According to r2SCAN meta-GGA, C1 Ga1 Hf1 Nb1 (space group R-3m) has a cell volume per atom of 15 Å^3/atom. According to r2SCAN meta-GGA, YMn2PdO6 (space group Immm) has a magnetic moment per atom of 0.0 Bohr magnetons per atom. According to r²SCAN+rVV10, Sb1 Se3 Tl3 (space group R3m) has a G of 9.2 GPa and a Young's modulus E of 24.4 GPa. According to r²SCAN+rVV10, K2 Te7 (space group P-1) (no spin) has a formation energy of -0.5 eV/atom.